Computed values

## monoclinic HfO2 in No. 14, As at the O position, 3-coordinate O site, mean O–Hf bond length 2.08 Å, spin-only moments 0 μB (charge +3) and 1 μB (charge +2), charge +3 in a higher-lying local minimum
DD-r2SCAN results
remark: it has rearranged away from the named sites; one charge is never the lowest (negative U); such values missed their lab check
relaxation energy (charge +3, from the geometry of charge +2): 1.55 eV
Huang Rhys factor (charge +3, from the geometry of charge +2): 38
effective phonon energy (charge +3, along the +3/+2 configuration coordinate): 36 meV
relaxation energy (charge +2, from the geometry of charge +3): 1.87 eV
Huang Rhys factor (charge +2, from the geometry of charge +3): 68
effective phonon energy (charge +2, along the +3/+2 configuration coordinate): 24 meV

## vacancy-compensated Mg-doped Pca2₁ ZrO2, Mg on 3.12% of cation sites and vacancies on 1.56% of O sites, (111) film, in-plane biaxial strain +2%, a single quasi-random Zr31MgO63 configuration, best (lowest) unconstrained path found for reversing P in 32 f.u.
HSE06 on r2SCAN+rVV10 geometries results
remark: not checked against measurements
switching barrier: 14.1 meV per formula unit

## a-Ta2O5 with a surface OH coverage of 4.7 per nm², reaction O-[C4H12NSi]* + Ru(EtCp)2 → O-Ru(EtCp)* + [C4H12NSi]EtCp (Ru(EtCp)2 = bis(ethylcyclopentadienyl)ruthenium) at a full inhibitor layer of bis(dimethylamino)dimethylsilane (bound by SiMe2(NMe2)2 + H* → SiC4H12N* + C2H7N; 3.1 per nm²), 1.27 nm² supercell
ωB97M-V//r2SCAN+rVV10 results
remark: not checked against measurements; from a constrained structure, not a true saddle; one patch of a glass that a learned potential made; the slab has a lower form
transition-state energy (relative to the separated reactants): 5.32 eV
activation barrier (from the adsorbed state): 6.07 eV

## orthorhombic Cu5Cs2Se4 in No. 63, r2SCAN-relaxed structure, a < c < b
PBEsol + Boltzmann transport with a constant mean free path results
remark: the same calculation in r2SCAN missed its lab check; so anisotropic that a polycrystal's value can lie far from the mean; numerically unsure, as it hardly conducts in one direction
apparent carrier density from the size of the mean Hall coefficient at 295 K: 0.190 ×10²² cm⁻³

## wurtzite Al0.67Sc0.33N with 8.33% Ga on the cation sublattice, (0001) epitaxial film, biaxial strain of -1%, alloy modelled by one Al28Sc16Ga4N48 SQS, spatially uniform P reversal passing through hexagonal BN-like layers
r2SCAN+rVV10 results
remark: not checked against measurements
switching barrier: 314.2 meV per formula unit
energy of the reversed state relative to the start, with the dopants left in place: 1.7 meV per formula unit

## an adatom of Ni on free-standing monolayer 1T-ZrS2
hybrid DFT (HSE06) results
remark: such sites, shapes and spins missed their lab check
net spin moment (charge -1): 1 μB
distance from the Ni atom to its nearest neighbour, S (charge -1): 2.17 Å
height of the Ni atom above the sheet's outer atomic plane (charge -1): 0.30 Å
Bader charge of the Ni atom (charge -1): 0.15 e
net spin moment (charge -2): 0.0 μB
distance from the Ni atom to its nearest neighbour, S (charge -2): 2.17 Å

## rock salt Al0.67Sc0.33N with Lu on 8.33% of the cation sites, stress-free, one quasi-random Al28Sc16Lu4N48 cell
r2SCAN+rVV10 results
mean Bader charge of Al: 2.52 e
mean Bader charge of Sc: 1.89 e
mean Bader charge of Lu: 1.93 e
mean Bader charge of N: -2.26 e

## hexagonal Al3Zr5C in No. 193, relaxed using the r2SCAN functional
DFT (r2SCAN) results
ballistic conductance per area (across the (0001) plane): 0.777 ×10¹⁵ S/m²
ballistic conductance per area (across the (10-10) plane): 0.248 ×10¹⁵ S/m²
ballistic conductance per area (across the (11-20) plane): 0.249 ×10¹⁵ S/m²
ballistic conductance per area (across the (10-11) plane): 0.631 ×10¹⁵ S/m²

## interstitial oxygen in an m-ZrO2(010) stack contacted on both sides by TiN(001) electrodes, with an O excess of 5.5 nm⁻², 2.4 Å deep in the electrode from interface 1, areal density 9.2×10¹³ cm⁻²
LAK results
remark: one site in one model; the defect moves or rebonds away from this site; only its sign was checked against measurements
shift of the electron barrier (positive if the effective work function rises): -0.04 eV

## In at the coincidence interface of Cu(111) with O-terminated α-quartz SiO2(0001), one solute atom per 0.66 nm², matched at 4:1 surface cells, rotated by 0°, SiO2 strained by 2.8% and 2.8%
DFT-PBEsol results
remark: not checked against measurements; an idealized interface, with no sites tried inside the SiO2
segregation energy from a substitutional site in bulk Cu (negative if bound) (most stable site): -0.88 eV

## homogeneous gas reaction SiH3N(CH3)2 + CH3 → SiH2N(CH3)2 + CH4 (abstraction route)
transition-state theory with Eckart tunneling on CCSD(T)//ωB97X-D3(BJ) results
remark: this method's rates of abstraction were about tenfold off measurements
log10 of the rate constant in cm³ molecule⁻¹ s⁻¹ (100 °C, high-pressure limit): -17.2
log10 of the rate constant in cm³ molecule⁻¹ s⁻¹ (200 °C, high-pressure limit): -16.3
log10 of the rate constant in cm³ molecule⁻¹ s⁻¹ (300 °C, high-pressure limit): -15.6
log10 of the rate constant in cm³ molecule⁻¹ s⁻¹ (400 °C, high-pressure limit): -15.0

## β-Si3N4(0001) with F and NH coverages of 6.0 and 6.0 nm⁻², etch step (*N)2(*NH)SiF + HF(g) + HF(g) → (*N)2SiF2···*NH2 + HF(g) (HF adding across the Si-N back bond (to *NH), with a second HF as the proton's relay), 1.50 nm² surface cell
RPBE//r2SCAN+rVV10 results
remark: not checked against measurements
co-adsorption energy of both molecules before reaction (negative if bound): -0.21 eV
reaction energy (from the separated reactants to the separated products): 0.78 eV
reaction energy (from the separated reactants to the adsorbed products, before desorption): 0.73 eV
desorption energy of the gaseous product: 0.05 eV